First-principles data

When BaYbB₂O₆ in R3̄ is calculated with r2SCAN (remark: doubtful: differences from other cells or methods may come from unequal k-meshes, smearings or other settings), the lowest zone-centre optic mode frequency (negative when imaginary) is 66.14 1/cm.
We ran r²SCAN+D3(BJ) on NbTe2Br2 in P-1 and found that its computed electronic band gap is 0.6 eV.